Computed values

## CH₃CHCH* dissociation to CH₃CCH* + H* at the (0001) surface of ruthenium
harmonic transition-state theory on RPBE//rev-vdW-DF2 results
log10 of the rate constant of the forward reaction in s⁻¹ at 200 °C: 9.1
log10 of the rate constant of the forward reaction in s⁻¹ at 300 °C: 9.8
log10 of the rate constant of the forward reaction in s⁻¹ at 400 °C: 10.3
log10 of the reverse reaction rate per site in s⁻¹ at unit coverages and 300 °C: 5.0